According to vdW-DF2, O2 adsorbed on TiN(111), with a full layer of F in the places of the next N (coverage 1.08 per nm², intact) (remark: an idealized termination; a bond of the surface opens) has a shortest adsorbate–surface O–Ti distance of 2.06 angstrom.